Calculated properties

| Crystal | Symmetry | Method | Remark | Energy of mixing from Ca2BiSb2 and Eu2BiSb2 in the Immm structure [meV/atom] |
|---|---|---|---|---|
| Ca3EuBi2Sb4 | Cm | r²SCAN | doubtful: it includes the strain energy of another functional's geometry | -0.829 |